Simulation summary

When NaBF4 (ferruccite) is measured, the refractive index is 1.3012 (at 589 nm, orthorhombic).
Q: What does HSE06, on the structure from HSE06, of the electrons alone give for NaBF4 (I-42m, No. 121)?
A: The refractive index n (HSE06) is 1.304 and the birefringence at the HSE06 level is 0.007.

Q: What does HSE06, on the structure from HSEsol, of the electrons alone, at long wavelengths give for AgBS2 (I-42d, No. 122)?
A: The refractive index n (HSE06) is 2.571 and the birefringence at the HSE06 level is 0.111.

Q: What does HSE06, on the structure from r2SCAN+rVV10, of the electrons alone, at long wavelengths give for sulvanite-type Cu3NbS4?
A: The refractive index n (HSE06) is 2.374 and the birefringence at the HSE06 level is 0.000.

Q: What does HSE06, on the structure from r2SCAN+rVV10, of the electrons alone, at long wavelengths give for sulvanite (Cu3VS4)?
A: The refractive index n (HSE06) is 2.474 and the birefringence at the HSE06 level is 0.000.

Q: What does HSE06, on the structure from r2SCAN+rVV10, of the electrons alone, at long wavelengths give for NaBeP (P4/nmm, No. 129)?
A: The refractive index n (HSE06) is 2.569 and the birefringence at the HSE06 level is 0.279.

Q: What does HSE06, on the structure from r2SCAN0, of the electrons alone, at long wavelengths give for BeH2B2O5 (P1, No. 1)?
A: The refractive index n (HSE06) is 1.667 and the birefringence at the HSE06 level is 0.048.

Task: estimate the HSE06, on the structure from r2SCAN, of the electrons alone, at long wavelengths result for ZnTiN2 (P3m1).
Answer: refractive index n (HSE06) 2.993 and birefringence at the HSE06 level 0.419

Q: What does HSE06, on the structure from r2SCAN+U, of the electrons alone, at long wavelengths give for BaMg2Mo3O12 (R-3c, No. 167)?
A: The refractive index n (HSE06) is 1.657 and the birefringence at the HSE06 level is 0.025.